First-principles data

With WC, we obtain for ordered Hf0.5Zr0.5O2 (No. 119) a volume of 14.1 Å³ per atom.
With PET-MAD-S 1.6+D3(BJ) (machine-learned potential), we obtain for MgZnSi2N4 (Pc) (+1% biaxial strain in the (001) plane) a volume of 10.5 Å³ per atom.
With PBE+D4, we obtain for ordered In0.2Ga0.2Al0.6P (No. 44) (+2.4% biaxial strain parallel to (010)) a volume of 22.0 Å³ per atom.
With DFT (PBEsol), we obtain for ordered Ga0.5Al0.5As (No. 156) (P3m1 ordering, 33% unlike pairs) a volume of 23.0 Å³ per atom.
Calculations on HfTiGe2O8 (C222) with DFT (PBEsol) yield a volume of 11.7 Å³ per atom.
Calculations on ordered Ge2.5Si0.5N4 (No. 216) (-1% biaxial strain parallel to (001)) with PET-OMat-S (machine-learned potential) yield a volume of 9.8 Å³ per atom.
With vdW-DF-cx, we obtain for ordered W0.5Mo0.5Se2 (No. 187) (+3% biaxial strain parallel to (0001)) a volume of 21.7 Å³ per atom.
Calculations on ordered InSe0.5S0.5 (No. 186) (pressurized to 4 GPa) with PET-OMat-S+D3(BJ) (machine-learned potential) yield a volume of 25.3 Å³ per atom.
Calculations on ordered GeZr0.5Ti0.5O3 (No. 25) with DFT (PBEsol) yield a volume of 13.1 Å³ per atom.
With DFT (PBEsol), we obtain for ordered NiGe0.5Si0.5 (No. 11) a volume of 12.5 Å³ per atom.
With rev-vdW-DF2, we obtain for CdGe2SnO5 (No. 156) a volume of 14.8 Å³ per atom.
With DFT (PBEsol), we obtain for WCu (P4/mmm) a volume of 13.6 Å³ per atom.